r2SCAN+rVV10 gives TlPm4Te3 (space group #65) a bulk modulus of 60 GPa.
RPBE gives AlIr2O6(10-10) (space group #150) a DFT-RPBE adsorption energy E_ads of O of 1.926 eV, a RPBE E_ad(OOH) of 3.20 eV and a ΔE_O* − ΔE_OOH* from RPBE of -1.28 eV.
DFT (r2SCAN) predicts that Ba2LuBiO6(01-12) (space group #148) has a H adsorption energy at an anion site of -1.57 eV.
DFT (r2SCAN) predicts that Ti8CN3(20-1) (space group #12) (remark: on (20−1), with the saddle 0.71 eV below the gas) has a r2SCAN activation energy for NH3 dissociation from the gas phase of 0.00 eV.